Simulation summary

gaseous BMe2(CH2Ph)⁺, doublet, cation of: (benzyl)dimethylborane by ωB97X-D3(BJ) => maximum Hirshfeld spin population on a single CH3 ligand 0.02, Hirshfeld spin population on the benzyl ligand 0.89
amorphous oxide of In and Ga in the atomic ratio 1:2, O atom (bonded to 3 Ga at 1.82 to 2.04 Å), defect-free, quenched sample 3 by LAK on r2SCAN geometries (remark: such values missed their lab check; a learned potential made the glass) => ¹⁷O QCC (C_Q) 5.00 MHz
bond scission of adsorbed Al(CH3)F2 that gives AlF2* and CH3* on the Al-terminated (10-11) surface of Ni2Al3 by rev-vdW-DF2 (remark: this method puts whole depositions too far uphill) => reaction energy relative to isolated adsorbed species, without coadsorbate interactions 0.39 eV
one N atom on free-standing monolayer h-BN with a single B vacancy whose 3 rim atoms are replaced by O by RPBE-D3(0) on r2SCAN+rVV10 geometries (remark: r2SCAN+rVV10 missed the one such barrier measured; the highest hop lies on one face, not in the crossing; the top is a crossing of two spin states, not a saddle; changing places with one of the sheet's atoms may be far easier; partly strain, at r2SCAN+rVV10's lattice constant) => energy of the penetration transition state with respect to the isolated atom 0.64 eV, saddle-point energy for passage through the sheet, referenced to ½ N2 5.67 eV, energy at the highest point of the path through the sheet, relative to an adatom on the pristine sheet 1.06 eV